Computed values

Formula	Symmetry	Method	net magnetic moment μ [μB per atom]
Ga8PbSr3S16	Fddd, No. 70	r2SCAN meta-GGA	0.00
Hf2Fe3Si	P63/mmc	r2SCAN meta-GGA	0.74
Pd6Na2Si	Fm-3m, No. 225	r2SCAN meta-GGA	0.00
PbZn6In8Se20	I-4	r2SCAN meta-GGA	0.00
YCa15TlSi7O32	Pm, No. 6	PBE0	0.00
Mo2SiSe2S4	P2_1/c, No. 14	r2SCAN meta-GGA	0.00
K2SH2Se	Pm, No. 6	r2SCAN+rVV10	0.00
GaTlSe2	I4/mcm, No. 140	r2SCAN meta-GGA	0.00